Within transition-state theory on PBE0-D3(BJ), the gas-phase reaction P(OEt)3 + H2O → P(OH)(OEt)2 + EtOH (remark: not checked against measurements; the barrier from the reactants' complex may be much higher) is found to have a base-10 logarithm of the per-molecule reaction rate in s⁻¹ at 200 °C and p(co-reactant) = 100 Pa of -15.0, a base-10 logarithm of the per-molecule reaction rate in s⁻¹ at 300 °C and p(co-reactant) = 100 Pa of -12.1 and a base-10 logarithm of the per-molecule reaction rate in s⁻¹ at 400 °C and p(co-reactant) = 100 Pa of -9.9.
Within r2SCAN on HSE06 geometries, C on O's site next to Sn on Si's site in α-quartz SiO2 (space group P3221) (charge -1, spin 1/2, about C1 symmetry, nucleus: Si with 3 O at 1.62 to 1.65 Å and 1 C at 1.78 Å, 1.78 Å from the atom with the most spin) is found to have a net spin within the atom's Voronoi cell of 0.035 electrons.
Within DFT-r2SCAN, As on N's site at the coherent twin boundary on (111) in BN (space group F-43m) (a rotation twin, charge 0) is found to have a Bader charge of As at the site nearest the fault plane of -1.01 e, a dNN(As), site closest to fault plane of 1.819 Å, a Bader charge of As far from the fault of -1.05 e, a nearest-neighbor distance of As far from the fault of 1.817 Å and a defect relaxation volume away from the fault, in the bulk-like region of 13.5 Å³.
Pca2₁ Hf₀.₅Zr₀.₅O₂ with 12.5% Cr on cation sites, compensated by vacancies on 3.12% of O sites (stress-free, one quasi-random Hf14Zr14Cr4O62 cell) was studied in DFT-r2SCAN, where its direction-averaged clamped-strain static permittivity equals 23.6, its long-axis (a) static dielectric constant, strain-clamped equals 19.8, its κ along b (static, fixed strain) equals 24.2 and its εcc(0) at fixed strain, c being the polar axis equals 26.8.
Within DFT-HSE06, a Rh dopant on a Si site in α-Si₃N₄ (space group P31c) (on the 6c site with 4 N neighbours at a mean 1.74 Å) is found to have a 300 K emission peak width (FWHM) for capture of a CBM electron by the 0 charge state of 0.69 eV.
An O atom (bonded to 1 Ga and 2 Zn at 1.82 to 1.98 Å) in low-density a-InGaZnO₄ (ρ = 4.75 g/cm³) (defect-free, quenched sample 3) was studied in HSE06 on r2SCAN geometries (remark: such values missed their lab check; a learned potential made the glass; the sign means little, as η is near 1), where its ¹⁷O quadrupole coupling constant (C_Q) equals -3.93 MHz.
the formation of SiH₃* and SiH₂* from SiH₃SiH₂* on (021)-oriented C49-TiSi₂ with silicon termination (axis convention a < c < b) was studied in rev-vdW-DF2, where its Si–Si distance at the transition state (breaking bond) equals 2.65 Å, its imaginary frequency of the transition state (magnitude, rigid slab) equals 51 cm-1, its net Bader charge of the adsorbate at the transition state equals -0.54 e and its ZPE correction to the forward barrier equals -0.05 eV.
Within r2SCAN+rVV10, Hf₀.₅Zr₀.₅O₂:Ti (Pca2₁, Ti on 6.25% of cation sites) ((001) film at +3% biaxial strain, one quasi-random Hf15Zr15Ti2O64 cell, single domain, axis 1 the long one and 3 along the polarization as counted from fluorite) (remark: not checked against measurements) is found to have an elastic stiffness coefficient c44 (Voigt notation) of 79 GPa, an elastic stiffness coefficient c55 (Voigt notation) of 24 GPa and an elastic stiffness coefficient c66 (Voigt notation) of 79 GPa.
Within RPBE//rev-vdW-DF2, the reaction MoBr4(g) + CH3OH(g) → Mo(s) + CO(g) + 4 HBr(g) (remark: this method missed its lab check, putting depositions too far uphill) is found to have a ZPE-uncorrected reaction energy (electronic energies only) of 2.47 eV, a reaction free energy ΔG(T = 200 °C, pi = 1 bar for each gas) of 0.20 eV, a reaction free energy ΔG(T = 300 °C, pi = 1 bar for each gas) of -0.17 eV and a reaction free energy ΔG(T = 400 °C, pi = 1 bar for each gas) of -0.54 eV.
Within HSE06 + one-dimensional multiphonon theory, a defect pair of a substitutional Pt impurity and a substitutional Sn impurity in c-Si (net spin 0 μB at charge +2 and 1 μB at charge +1) (remark: such values missed their lab check badly, and real capture can be far faster) is found to have a hole capture cross section by direct multiphonon emission at 300 K for the defect in charge state +1 of 1.6e-16 cm², a hole capture cross section by direct multiphonon emission at 150 K for the defect in charge state +1 of 5.5e-17 cm², a hole capture cross section by direct multiphonon emission at 450 K for the defect in charge state +1 of 2.3e-16 cm², a direct multiphonon rate coefficient for hole capture at T = 300 K into the defect with initial charge q = +1 of 2.5e-09 cm³/s and an Ea(σp) near 300 K, q = +1 before capture of 0.03 eV.
Pca2₁ ZrO₂ with 6.25% Sr on cation sites, compensated by vacancies on 3.12% of O sites ((111) film at -2% biaxial strain, one quasi-random Zr30Sr2O62 cell, single domain, axis 1 the long one and 3 along the polarization as counted from fluorite) was studied in DFT-r2SCAN (remark: not checked against measurements), where its elastic stiffness coefficient c11 (Voigt notation) equals 351 GPa, its elastic stiffness coefficient c22 (Voigt notation) equals 358 GPa, its elastic stiffness coefficient c33 (Voigt notation) equals 363 GPa, its elastic stiffness coefficient c23 (Voigt notation) equals 126 GPa, its elastic stiffness coefficient c13 (Voigt notation) equals 122 GPa and its elastic stiffness coefficient c12 (Voigt notation) equals 149 GPa.
the N-for-O substitution in amorphous In-Ga oxide with 1 In to every 2 Ga (mean over 4 sites with 2 In + 1 Ga around the replaced O) was studied in DFT-HSE06 (remark: a learned potential made the glass; not checked against measurements, and a related check on crystals missed), where its O vacancy filling energy relative to ½N₂ (q = 0 empty, q = -1 filled, EF at the CBM, negative if exothermic) equals 0.25 eV and its O vacancy filling energy relative to ½N₂ (q = +2 empty, q = -1 filled, EF at the CBM, negative if exothermic) equals -0.76 eV.
gaseous SeF2 (name: selenium difluoride) was studied in ωB97M-V//ωB97X-D3(BJ), where its ΔE_relax (cation, neutral geometry → cation geometry) equals -0.18 eV and its anion relaxation energy (E_relaxed − E_neutral geometry) equals -1.77 eV.
A N dopant on an O site in monoclinic HfO₂ (charge -1, on the O site with 4 Hf at 2.14 to 2.25 Å, atom: Hf with 6 O at 2.06 to 2.26 Å and 1 N at 2.12 Å, 2.1 Å from the defect) was studied in r2SCAN ΔSCF (remark: such values missed their lab check, which had only other elements; the frozen core may make Hf's shifts 10 to 20% too large), where its Hf 4f core-level binding energy shift from the defect-free crystal equals -0.63 eV, its Hf 4f initial-state CLS vs. defect-free bulk equals -0.52 eV and its ΔEB(Hf 4f) due to final-state effects (vs. the pristine host) equals -0.11 eV.
Within RPBE on r2SCAN+rVV10 geometries, a short-circuited Mo(110)/Hf₀.₅Zr₀.₅O₂(001)/Mo(110) capacitor with a polar Pca2_1 film (8 cation planes thick, ordered alloy, bcc Mo strained to fit the film, abrupt single-domain model, polarization counted from cubic fluorite, with Nb in place of all the outermost cations and 1/2 O added for each outermost cation at its top interface, polarized away from the top interface) (remark: not checked against measurements) is found to have a ΔΦBn (top interface, vs. stoichiometric interface) of 0.42 eV.
An Al dopant on a Si site in zincblende GeSi (space group F4̄3m) (ordered model, charge -1, no free-carrier scattering, 1e20 defects/cm³) was studied in r2SCAN + T-matrix and Boltzmann transport (remark: this method missed its lab check on dopants that give free carriers; the change in the bonds probably reaches beyond the atoms calculated; the real, disordered material conducts heat much less well), where its relative reduction in κph (300 K) equals 24 % and its defect contribution to the thermal resistivity at 300 K equals 2.4 m K/kW.